Calculated properties

At the r2SCAN meta-GGA level, URuSi in Pnma (no spin) shows a calculated band gap of 0.00 eV.
At the r2SCAN meta-GGA level, CoIr₂Si in Pnma shows a largest atomic moment of 1.68 μB, a magnetisation of 0.00 T, a size of the spin polarisation at Fermi level of 0.0 % and a lead of parallel spins over the best other order of -121 meV per magnetic atom.